We ran r2SCAN+rVV10 on a single Sn atom on free-standing graphene with a three-atom vacancy (where it lands) (remark: this method missed its lab check) and found that its vertical distance from the sheet midplane is 1.28 Å. We ran r²SCAN on B on Si's site next to In on Si's site in diamond cubic Si [Fd-3m] (charge 0) (remark: such values missed their lab check; the ground state's spin is unsure; one k-point can split like atoms by about 0.3 eV; the frozen core may make Si's shifts 10 to 20% too large) and found that its initial-state Si 2p BE shift vs. pristine bulk (one atom at 4.6 Å from the defect center, lower-valued of 2 distinct environments there) is 0.01 eV and its initial-state Si 2p core-level binding energy shift relative to the pristine crystal, averaged over 2 atoms at 4.6 Å from the defect center (higher value of 2 inequivalent site types at that distance) is 0.07 eV. We ran r²SCAN on an O atom (bonded to 1 In and 3 Zn; 2.47 Å from the defect) at interstitial H (charge -1; as H on metal; nearest metals Ga at 1.7 Å, Zn at 1.8 Å, Zn at 2.6 Å, In at 3.0 Å and Ga at 3.1 Å) in amorphous InGaZnO4 quenched at 270 K/ps (remark: not checked against measurements; a learned potential made the glass; usually not the lowest form at this charge; without the cell's charged background, about 0.2 eV higher per unit of positive charge; with the core hole its sign may differ) and found that its initial-state ΔBE(O 1s) vs. the O mean in the defect-free film is -0.20 eV and its O 1s binding energy shift in the initial-state approximation, relative to the same atom without the defect is -0.24 eV. We ran ωB97X-D3(BJ) on gaseous TiF(NH2)⁺ (doublet, cation of: amidofluorotitanium) and found that its net atomic charge of titanium in the Hirshfeld scheme is 1.15 e, its net atomic charge of fluorine in the Hirshfeld scheme is -0.19 e, its net charge on the amido ligand from Hirshfeld population analysis is 0.04 e, its Hirshfeld spin on Ti is 1.02, its Hirshfeld spin on F is 0.00 and its Hirshfeld spin density on the amido ligand is -0.03. When an N atom (bonded to 1 Al at 1.89 Å and 3 Ga at 1.95 Å; 5.1 Å from the defect's centre; 4.2 Å into the Al0.25Ga0.75N from the interface at the N face (000-1) of GaN) at an N vacancy (charge 0; spin moment 1 μB; 0.9 Å into the GaN from the interface at the N face (000-1) of GaN) in a stack of pseudomorphic Al0.25Ga0.75N on GaN(0001) is calculated with HSE06 (remark: one small model of the interface; the alloy is an ordered stand-in), the IAO partial charge on N in the ground state is -0.91 e. We ran CCSD(T) with measured sublimation enthalpies on the reaction Ru(PF3)5(g) + 5 (CH3)3CNH2(g) → Ru(s) + 5 CH3CCH(g) + 5 HCN(g) + 5 PH3(g) + 15 HF(g) and found that its ΔH_298K for the reaction is 32.02 eV. When HBr(ads) on clean Pd(111) (coverage 0.95 per nm², reacted: split into Br (on Pd) and H (on Pd), 1 Br-H bond opened) is calculated with r2SCAN+rVV10, the shortest Br-Pd bond length between adsorbate and surface is 2.54 Å and the shortest H-Pd bond length between adsorbate and surface is 1.78 Å. When N on O's site in HfSiO4 [I41/amd] (charge +3, spin 1, about C1 symmetry, nucleus: O with 1 Si at 1.63 Å and 2 Hf at 2.15 to 2.22 Å, 2.92 Å from the atom with the most spin) is calculated with HSE06 (remark: this charge is never the stable one; a lower, rearranged state exists), the ¹⁷O principal hyperfine coupling constant (smallest in magnitude) is -0.61 MHz, the intermediate-magnitude principal value of the ¹⁷O hyperfine tensor is -0.71 MHz, the principal component of A(¹⁷O) with the largest absolute value is -5.11 MHz and the core-polarization contribution to the ¹⁷O isotropic hyperfine coupling constant is 0.97 MHz. When Sn-doped rutile TiO2 (5 Sn replacing Ti in 8 formula units) (one quasi-random cell, stress-free, space group Imm2, the ideal rutile cell's axes a ≤ b) is calculated with PBEsol (remark: the same calculation in r2SCAN+rVV10 missed its lab check; undoped rutile TiO2 comes out much too soft), the frequency of the a-polarised soft phonon is 178 cm⁻¹, the polar soft-mode frequency ωSM along b is 178 cm⁻¹, the soft-mode wavenumber along c is 333 cm⁻¹, the soft-mode fraction of the ionic dielectric constant along a is 0.10, the fraction of the b-axis ionic permittivity due to the soft mode is 0.10 and the soft-mode fraction of the ionic dielectric tensor component ε_ion,cc is 0.36. When the gas-phase dissociation W(C2Me2)(CO)4⁺ → W(CO)4⁺ + MeC≡CMe (C2Me2: 2-butyne) is calculated with ωB97M-V//ωB97X-D3(BJ) (remark: not checked against measurements; far from the other functionals), the E_diss at 0 K is 3.21 eV. We ran scalar-relativistic r2SCAN on an isolated neutral Si–Cr atom pair (lowest electronic state found) and found that its energy of the highest occupied orbital at an internuclear distance of 1 Å is -2.89 eV, its energy of the highest occupied orbital at an internuclear distance of 1.1 Å is -3.22 eV, its energy of the highest occupied orbital at an internuclear distance of 1.2 Å is -3.65 eV, its energy of the highest occupied orbital at an internuclear distance of 1.3 Å is -3.95 eV, its energy of the highest occupied orbital at an internuclear distance of 1.4 Å is -4.20 eV and its energy of the highest occupied orbital at an internuclear distance of 1.5 Å is -4.41 eV. When gaseous Te(iPr)⁻ (singlet, anion of: isopropyltellurium) is calculated with ωB97X-D3(BJ), the centre-to-ligand Te–C distance is 2.170 Å. When one H substituting for O in amorphous In2O3 (charge +1, with H bonded to In at 1.91 Å, In at 2.08 Å, and 2.65 Å from the nearest O) is calculated with r²SCAN (remark: a learned potential made the glass; this method's wavenumbers just missed their lab check), the highest hydrogen mode frequency, harmonic is 1271 cm⁻¹ and the net atomic charge of H from Bader analysis is -0.50 e. When the aqueous cleavage of the B-N bond of B(OH)2-NHBH2 (a cluster model of boron nitride) by water (3 further explicit waters, in pure water, associative path) is calculated with B3LYP-D4/C-PCM (remark: this method missed its lab check; a lower path may exist), the free energy rise between the two structures that determine the ωB97M-V barrier (25 °C) is 103.8 kJ/mol. We ran r²SCAN on a Si dangling bond (backed by three Si) near the interface of Si2N2O on Si(001) (1.0 Å into the Si from interface 2, total charge 0, reaction: Si• + H2 → Si-H + H) (remark: one path at one site in one model; the released atom ends up bonded, not free; an end point may not be fully relaxed; the path dips below its end; only H's modes are counted; the same calculation in HSE06 missed its lab check) and found that its ΔZPE of the forward barrier for H is -0.149 eV, its ΔE_ZPE‡ (forward, D) is -0.105 eV, its ΔZPE of the reverse barrier with hydrogen is -0.121 eV, its ΔZPE of the reverse barrier with deuterium is -0.085 eV, its zero-point energy of the products minus that of the reactants, with hydrogen is -0.028 eV and its reaction ZPE change, products minus reactants, with D is -0.020 eV. We ran HSE06-D3(BJ)//r2SCAN+rVV10 on the reaction OH* → O* + H* (decomposition of an adsorbed fragment; the group's H moves to a surface N atom that is three or more bonds from its site, and its O atom bonds to a surface Ga atom that is two bonds from its site) at two bonded surface atoms (Ga-OH and N-H) on otherwise clean GaN(11-20) (1.14 nm² cell) (remark: not checked against measurements) and found that its reaction energy is 1.37 eV. We ran PBEsol on rescaled r2SCAN geometries on H bound to the N vacancy in diniobium nitride (Nb2N) [P-31m] (the lowest of the inequivalent N sites, H next to 6 Nb) (remark: not checked against measurements) and found that its Eb of interstitial H to the vacancy (no ZPE, Eb > 0 for attraction) is 0.58 eV and its H–vacancy binding energy (relative to interstitial H, positive for attraction, with r2SCAN ZPE correction) is 0.57 eV. We ran PBE0-D3(BJ)/SMD//B3LYP-D4 on NH3-induced splitting of In(OH)2(H2O)-OIn(OH)2(H2O) (In2O3 model cluster) at its In–O bond under aqueous conditions (3 further explicit waters, etchant at 1 mol/L, a path on which the metal first binds the new group) (remark: this method missed its lab check; the change with temperature is unreliable; the metal has fewer neighbors than in many solids, so may react far more easily than its film; the metal may hold too few waters; ωB97M-V's barriers on metals are below measured ones; forms with a further bridge, which can be much lower, were left out) and found that its log10 of the per-bond transition state theory rate in s⁻¹ at 80 °C in 1 M etchant is 7.3. When the reaction Rh(EtCp)(CO)2* → Rh(EtCp)(CO)* + CO* on Rh(111) is calculated with harmonic transition-state theory on RPBE//rev-vdW-DF2 (remark: it probably has a faster way to split), the decadic logarithm of the forward rate coefficient in s⁻¹ at 200 °C is 11.9, the decadic logarithm of the forward rate coefficient in s⁻¹ at 300 °C is 12.1, the decadic logarithm of the forward rate coefficient in s⁻¹ at 400 °C is 12.2, the log10(k_rev/s⁻¹) at 300 °C, per site at unit coverages is 7.0 and the log10 of the reactive uptake coefficient per gas-surface collision at T = 300 °C is 0.0. When subsurface interstitial F under the Al/Ni-terminated NiAl(110) surface (1.4 F atoms/nm², most stable site up to 2.15 Å deep) is calculated with r2SCAN+rVV10 on rescaled rev-vdW-DF2 geometries (remark: the same calculation in rev-vdW-DF2 missed its lab check on pure metals), the absorption energy of fluorine with respect to gaseous HF minus half a molecule of H2 (negative values are exothermic) is 2.41 eV. When a (010)-cut slab of θ-Al2O3 (C2/m) with 7 cationic layers and vacuum on both sides (indexed on a 11.8 × 2.9 × 5.6 Å cell, bare) is calculated with r2SCAN+rVV10 (remark: not checked against measurements; it may have no barrier to the lower form; only metastable; the k-mesh can miss a band edge), the ionization energy averaged over both surfaces is 6.60 eV, the depth of the conduction band minimum below the vacuum level, averaged over both faces is 3.28 eV and the calculated VBM–CBM gap (counting any surface states) is 3.32 eV. When interstitial Ru in gallium arsenide (GaAs) (charge +2, atom: As with 4 Ga at 2.49 to 2.50 Å and 1 Ru at 2.80 Å, 2.8 Å from the defect) is calculated with PBEsol ΔSCF on r2SCAN geometries (remark: such values missed their lab check; one k-point can split like atoms by about 0.3 eV), the EB(As 3d) − EB(As 3d, perfect crystal) is 0.55 eV. When a Ga atom (bonded to 4 O; to 5 O without the defect; 2.58 Å from the defect) at an O vacancy (charge +2; the missing O was bonded to 3 Ga; nearest metals Ga at 2.1 Å, Ga at 2.6 Å, Ga at 2.7 Å, Ga at 3.1 Å and Ga at 3.4 Å) in amorphous In-Ga oxide (In:Ga = 1:5) is calculated with r²SCAN (remark: not checked against measurements; a learned potential made the glass; includes a lasting rearrangement of the glass; without the cell's charged background, about 0.2 eV higher per unit of positive charge; with the core hole its sign may differ), the initial-state ΔBE(Ga 1s) vs. the Ga mean in the defect-free film is 0.28 eV and the Ga 1s binding energy shift in the initial-state approximation, relative to the same atom without the defect is 0.23 eV. We ran rev-vdW-DF2 on HCl(ads) on clean Ir(111) (coverage 0.98 per nm², intact) (remark: at best metastable, as a reacted form is lower in r2SCAN+rVV10) and found that its shortest Cl-Ir bond length between adsorbate and surface is 2.70 Å. When an In atom (neighbours O at 2.06, 2.09, 2.10 and 2.18 Å; nearest metal In at 3.20 Å; 2.05 Å from the defect) at an O vacancy (charge +1; the missing O was bonded to 3 In; nearest metals In at 1.7 Å, In at 2.1 Å, In at 2.7 Å, In at 3.0 Å and In at 3.5 Å) in amorphous InGaZnO_x (In/Ga/Zn molar ratio 10/1/1) is calculated with LAK on r2SCAN geometries (remark: not checked against measurements; a learned potential made the glass; the structure isn't a minimum in HSE06; the isotropic part lacks core polarization; this form is never the stable one in HSE06), the isotropic hyperfine constant A_iso of ¹¹⁵In is 265 MHz, the ¹¹⁵In HFCC (smallest-magnitude principal component) is 221 MHz, the ¹¹⁵In HFCC (intermediate-magnitude principal component) is 226 MHz and the principal hyperfine parameter Aii of ¹¹⁵In (largest in magnitude) is 348 MHz. We ran B2GP-PLYP-D3(BJ)//ωB97X-D3(BJ) on gas-phase SiF⁺ production via e⁻ + Si(SiH3)F → SiF⁺ + SiH3 + 2e⁻ (remark: not checked against measurements) and found that its thermochemical threshold Eth(0 K) is 9.67 eV. When CH3N(C)CH2CHCH2 adsorbed on Ni(111) is calculated with optB88-vdW//rev-vdW-DF2 (remark: the same calculation in rev-vdW-DF2 missed its lab check), the formation energy w.r.t. CH4(g) + NH3(g) + H2(g) is 4.39 eV. We ran HSE06 at r2SCAN's lattice on the N–P complex (N_O–P_Si) in α-quartz silica (charge 0, C1 symmetry, local vibrational mode: the highest of 3, shared by the defect's P and N) (remark: its lab check passed, but had no case like this) and found that its mode frequency (harmonic) is 1424 cm⁻¹. We ran ωB97M-V/SMD//B3LYP-D4 on the process H2O + Si(OH)2(OSiH3)(CH2SiH3) → SiH3(OH) + Si(OH)3(CH2SiH3) in the aqueous phase (undissociated molecules at 1 mol/L in pure water, no explicit solvent) (remark: checked against only a few measurements) and found that its ΔG at 25 °C is 6.5 kJ/mol and its change in electronic energy on reaction is 21.8 kJ/mol. We ran DD-RSH-CAM on interstitial Na in WO3 [P21/c] (remark: a lower state may be missing; a less sure level; this method missed its lab check) and found that its ε(1+/0) − Ev is 3.44 eV and its Ec − ε(1+/0) is 0.43 eV. We ran r2SCAN+rVV10 on fluorinated m-ZrO2(-111) (18.0 F/nm²) with adsorbed NO (coverage 0.75 per nm², intact) (remark: the surface is metastable, as it has a lower form) and found that its energy cost of deforming the surface to its adsorbed geometry is 0.10 eV, its molecular deformation energy on adsorption is 0.01 eV, its interaction term of the adsorption energy, with adsorbate and surface in their deformed geometries is -0.57 eV, its Ec^nl contribution to E_ads is -0.16 eV, its ΔZPE_ads is 0.05 eV and its ω_max of the adsorbate (harmonic) is 1984 cm⁻¹. When a Zn atom (bonded to 4 O; 3.19 Å from the defect) at an O vacancy (charge 0; the missing O was bonded to 4 Zn; nearest metals Zn at 1.5 Å, Zn at 1.8 Å, Zn at 2.0 Å, Zn at 2.4 Å and Zn at 3.2 Å) in a-In-Zn-O (cation ratio In:Zn = 1:5) is calculated with LAK on r2SCAN geometries (remark: such values missed their lab check; a learned potential made the glass), the ⁶⁷Zn quadrupolar coupling constant C_Q is 15.0 MHz.